Computed values

Task: estimate the DD-r2SCAN result for a nickel atom occupying a tin lattice site (Ni_Sn) in rutile SnO2 [No. 136] (charge-state-specific ground-state geometry) (remark: the spin is unsure; not checked against measurements).
Answer: trace of the relaxation volume tensor for q = -1, EF at the VBM -4.4 Å³ and defect relaxation volume in charge state -1 at EF = E_CBM -13.0 Å³